{"formula": "Rb2Ag2SiTe4", "sg": "Ccce", "xc": "r2SCAN+rVV10", "mass density [g/cm³]": 5.24, "energy above the convex hull of competing phases [meV per atom]": 5, "cohesive energy of the solid [eV/atom]": 3.11}
{"formula": "orthorhombic bismuth niobate (BiNbO4)", "sg": "No. 36", "xc": "r2SCAN meta-GGA", "mass density [g/cm³]": 7.28, "energy above the convex hull of competing phases [meV per atom]": 25, "cohesive energy of the solid [eV/atom]": 5.63, "experiment": "BiNbO4 (phase not stated): density = 7.297 g/cm³ (from XRD lattice parameters)"}
{"formula": "RuIrF6", "sg": "R-3", "xc": "r2SCAN+rVV10", "mass density [g/cm³]": 7.14, "cohesive energy of the solid [eV/atom]": 4.16}
{"formula": "Mn4FeAl3", "sg": "I4/mmm", "xc": "r2SCAN meta-GGA", "mass density [g/cm³]": 5.63, "energy above the convex hull of competing phases [meV per atom]": 34, "cohesive energy of the solid [eV/atom]": 3.76, "electronic DOS g(EF) [per eV per atom]": 0.59}
{"formula": "monoclinic RbCuCoF7", "sg": "No. 4", "xc": "r2SCAN+U", "mass density [g/cm³]": 4.18, "energy above the convex hull of competing phases [meV per atom]": 7}
{"formula": "orthorhombic BaTiTe3", "sg": "No. 36", "xc": "r2SCAN meta-GGA", "mass density [g/cm³]": 5.79, "energy above the convex hull of competing phases [meV per atom]": 67, "cohesive energy of the solid [eV/atom]": 3.98, "electronic DOS g(EF) [per eV per atom]": 0.17}
{"formula": "cubic vanadium-gallium (V3Ga)", "sg": "No. 225", "xc": "r2SCAN meta-GGA", "mass density [g/cm³]": 6.62, "energy above the convex hull of competing phases [meV per atom]": -66, "cohesive energy of the solid [eV/atom]": 4.49, "experiment": "V3Ga (Pm-3n): density = 6.64 g/cm³ (x-ray lattice parameters)"}
{"formula": "monoclinic FeNbI4F2", "sg": "No. 12", "xc": "r2SCAN meta-GGA", "mass density [g/cm³]": 4.82, "energy above the convex hull of competing phases [meV per atom]": 36, "cohesive energy of the solid [eV/atom]": 3.56}
{"formula": "Sc2PdSi2", "sg": "P4/mbm", "xc": "r2SCAN meta-GGA", "mass density [g/cm³]": 4.96, "energy above the convex hull of competing phases [meV per atom]": 18, "cohesive energy of the solid [eV/atom]": 5.25, "electronic DOS g(EF) [per eV per atom]": 0.50}
{"formula": "murashkoite (iron monophosphide)", "xc": "GGA-PBE", "mass density [g/cm³]": 6.35, "energy above the convex hull of competing phases [meV per atom]": -106, "cohesive energy of the solid [eV/atom]": 4.83, "electronic DOS g(EF) [per eV per atom]": 0.20, "experiment": "density = 6.07 g/cm³ (MnP type, 298 K)"}
{"formula": "NaBH4", "sg": "R3", "xc": "r2SCAN meta-GGA", "mass density [g/cm³]": 1.00, "energy above the convex hull of competing phases [meV per atom]": 22, "cohesive energy of the solid [eV/atom]": 3.13, "experiment": "NaBH4 (phase not stated): density = 1.07 g/cm³ (298 K, cubic crystals)"}
{"formula": "monoclinic NaCr3O8", "sg": "No. 12", "xc": "r2SCAN meta-GGA", "mass density [g/cm³]": 3.25, "cohesive energy of the solid [eV/atom]": 4.88}
{"formula": "cubic Na3OCl", "sg": "No. 221", "xc": "r2SCAN meta-GGA", "mass density [g/cm³]": 2.24, "energy above the convex hull of competing phases [meV per atom]": 7, "cohesive energy of the solid [eV/atom]": 3.12}
{"formula": "α-sodium antimony disulfide", "xc": "r2SCAN meta-GGA", "mass density [g/cm³]": 3.53, "experiment": "NaSbS2 (β, NaCl type, high-temperature modification, Fm-3m): density = 3.6 g/cm³ (X-ray density)"}
{"formula": "K3BP2", "sg": "C2/c", "xc": "GGA-PBE", "mass density [g/cm³]": 1.77, "energy above the convex hull of competing phases [meV per atom]": -71, "cohesive energy of the solid [eV/atom]": 3.05, "experiment": "K3BP2 (monoclinic): density = 1.802 g/cm³ (single crystal, X-ray density)"}
{"formula": "cubic rubidium iodide (RbI)", "sg": "No. 216", "xc": "rev-vdW-DF2", "mass density [g/cm³]": 2.55, "energy above the convex hull of competing phases [meV per atom]": 168, "experiment": "RbI (NaCl type, Fm-3m): density = 3.55 g/cm³"}
{"formula": "rhombohedral EuVN2", "sg": "No. 166", "xc": "GGA-PBE", "mass density [g/cm³]": 8.25, "energy above the convex hull of competing phases [meV per atom]": 267, "cohesive energy of the solid [eV/atom]": 5.42, "electronic DOS g(EF) [per eV per atom]": 0.49}
{"formula": "rhombohedral CaHgO2", "sg": "No. 166", "xc": "r2SCAN meta-GGA", "mass density [g/cm³]": 6.56, "energy above the convex hull of competing phases [meV per atom]": -110, "cohesive energy of the solid [eV/atom]": 3.98}
{"formula": "rhombohedral MgAl2GeO6", "sg": "No. 146", "xc": "r2SCAN meta-GGA", "mass density [g/cm³]": 4.55, "energy above the convex hull of competing phases [meV per atom]": 35, "cohesive energy of the solid [eV/atom]": 5.78}
{"formula": "trigonal CsMo3O8", "sg": "No. 164", "xc": "r2SCAN meta-GGA", "mass density [g/cm³]": 3.88, "energy above the convex hull of competing phases [meV per atom]": 28, "cohesive energy of the solid [eV/atom]": 5.51}
{"formula": "cubic Co8Ni12Al3B6", "sg": "No. 225", "xc": "GGA-PBEsol", "mass density [g/cm³]": 7.95, "electronic DOS g(EF) [per eV per atom]": 0.68}
{"formula": "hexagonal LiHgAs", "sg": "No. 186", "xc": "r2SCAN meta-GGA", "mass density [g/cm³]": 7.55, "cohesive energy of the solid [eV/atom]": 1.98}
{"formula": "tetragonal TiCrSn", "sg": "No. 107", "xc": "r2SCAN meta-GGA", "mass density [g/cm³]": 6.82, "energy above the convex hull of competing phases [meV per atom]": 206, "cohesive energy of the solid [eV/atom]": 3.85, "electronic DOS g(EF) [per eV per atom]": 1.09}
{"formula": "monoclinic Sm2MnCrO6", "sg": "No. 14", "xc": "r2SCAN meta-GGA", "mass density [g/cm³]": 7.30, "energy above the convex hull of competing phases [meV per atom]": 24}
{"formula": "hexagonal OsNb4N3H2", "sg": "No. 187", "case": "spin-unpolarized", "xc": "r2SCAN meta-GGA", "mass density [g/cm³]": 9.75, "cohesive energy of the solid [eV/atom]": 6.00, "electronic DOS g(EF) [per eV per atom]": 0.37}
{"formula": "orthorhombic Cu4AsTe3", "sg": "No. 42", "xc": "r2SCAN meta-GGA", "mass density [g/cm³]": 6.60, "energy above the convex hull of competing phases [meV per atom]": 74, "cohesive energy of the solid [eV/atom]": 3.16, "electronic DOS g(EF) [per eV per atom]": 0.41}
{"formula": "NaVF6", "sg": "R-3", "xc": "r2SCAN+rVV10", "mass density [g/cm³]": 3.29, "energy above the convex hull of competing phases [meV per atom]": 31, "cohesive energy of the solid [eV/atom]": 4.45}
{"formula": "Li2TiAg3", "sg": "P4/nmm", "xc": "r2SCAN meta-GGA", "mass density [g/cm³]": 6.17, "cohesive energy of the solid [eV/atom]": 2.82, "electronic DOS g(EF) [per eV per atom]": 0.352}
{"formula": "hexagonal manganese hexafluorozirconate (MnZrF6)", "sg": "No. 194", "xc": "r2SCAN+U", "mass density [g/cm³]": 3.08, "energy above the convex hull of competing phases [meV per atom]": 43, "experiment": "MnZrF6 (phase not stated): density = 3.2 g/cm³ (directly measured density)"}
{"formula": "orthorhombic MgPtGe2", "sg": "No. 63", "case": "spin-unpolarized", "xc": "r2SCAN meta-GGA", "mass density [g/cm³]": 8.66, "cohesive energy of the solid [eV/atom]": 4.19, "electronic DOS g(EF) [per eV per atom]": 0.262}
{"formula": "orthorhombic GdNi", "sg": "No. 63", "xc": "GGA-PBE", "mass density [g/cm³]": 8.70, "energy above the convex hull of competing phases [meV per atom]": -42, "cohesive energy of the solid [eV/atom]": 4.63, "electronic DOS g(EF) [per eV per atom]": 0.77, "experiment": "density = 8705 kg/m³ (CrB type, polycrystal)"}
{"formula": "Hg2ICl", "sg": "P3m1", "xc": "r2SCAN+rVV10", "mass density [g/cm³]": 7.28, "energy above the convex hull of competing phases [meV per atom]": 88, "cohesive energy of the solid [eV/atom]": 1.49}